r²SCAN gives a hafnium-on-titanium substitution (Hf_{Ti}) (14-fold site) in Ti4Ru5Al (space group P4/mmm) (25% Hf) a density of states within about 0.4 eV of the Fermi energy of 0.262 states/eV per atom.

HSE03 predicts that an arsenic-on-nitrogen substitution (As_{N}) in Ti4BN2 (space group Cmcm) (1 in 12) has a density of states within about 0.4 eV of the Fermi energy of 0.350 states/eV per atom.

HSE06 predicts that GdYCuO4 (space group Cmcm) has a density of states within about 0.4 eV of the Fermi energy of 0.087 states/eV per atom, a DOS spin polarization near E_F of 2.83 % and a highest spin moment of any atom of 6.922 μ_B.

HSE06 predicts that Al3In5P8 (space group C2/m) has a density of states within about 0.4 eV of the Fermi energy of 0.170 states/eV per atom.

LDA predicts that V2MoSi (space group P4_2/mmc) (remark: doubtful: the average over energy may be far from the value at the Fermi level itself, and can even change the other way) has a density of states within about 0.4 eV of the Fermi energy of 0.821 states/eV per atom.

r²SCAN predicts that Co4NiVS8 (space group R3m) has a density of states within about 0.4 eV of the Fermi energy of 0.238 states/eV per atom, a DOS spin polarization near E_F of 0.11 % and a highest spin moment of any atom of 2.126 μ_B.

N12 gives a neutral antimony antisite on the gallium site (Sb_{Ga}) in Hf5Ga2Sb (space group Fmmm) (32-atom cell) a density of states within about 0.4 eV of the Fermi energy of 0.937 states/eV per atom.

r²SCAN predicts that a vanadium-on-chromium substitution in C15 TiCr2 (1 in 16) has a density of states within about 0.4 eV of the Fermi energy of 0.628 states/eV per atom.

LDA gives a chlorine-on-selenium substitution (Cl_{Se}) in Ti5Se4 (space group I4/m) (1 in 12) a density of states within about 0.4 eV of the Fermi energy of 0.750 states/eV per atom.

LAK gives nickel digermanide (NiGe2) (space group Fm-3m) a density of states within about 0.4 eV of the Fermi energy of 0.340 states/eV per atom.

r2SCAN-L predicts that YPt5Pd2 (space group Pbam) has a density of states within about 0.4 eV of the Fermi energy of 1.049 states/eV per atom.

HSE06 gives CaLa3Pt2 (space group Pmc2_1) a density of states within about 0.4 eV of the Fermi energy of 0.758 states/eV per atom.

r²SCAN gives V substituting for W (site 3 of 4) in Ta2W3 (space group P4/mmm) (1 in 24) a density of states within about 0.4 eV of the Fermi energy of 0.626 states/eV per atom.

PBEsol gives Ta4WRu3 (space group I4/mmm) a density of states within about 0.4 eV of the Fermi energy of 0.865 states/eV per atom.

PBEsol gives a tin-on-indium substitution (Sn_{In}) (12-fold site) in Ag7Cu2In3 (space group Pm) (1 in 9) a density of states within about 0.4 eV of the Fermi energy of 0.296 states/eV per atom.

PBEsol+D3(BJ) gives CdCu2O3 (space group P2/m) a density of states within about 0.4 eV of the Fermi energy of 0.312 states/eV per atom.